According to r2SCAN meta-GGA, the N_O defect in melt-quenched amorphous InGaZnO4 (quench rate: 3 K/ps) (where the removed O had bonds to Ga (1.85 Å), Zn (1.96 Å) and In (2.16 and 2.38 Å)) (remark: a learned potential made the glass; not checked against measurements, and a related check on crystals missed; one site in one model) has an O-vacancy filling reaction energy vs. ½N2 (q_empty = 0, q_filled = -1, E_F at CBM, favorable below zero) of -0.34 eV and an O-vacancy filling reaction energy vs. ½N2 (q_empty = +2, q_filled = -1, E_F at CBM, favorable below zero) of -1.59 eV.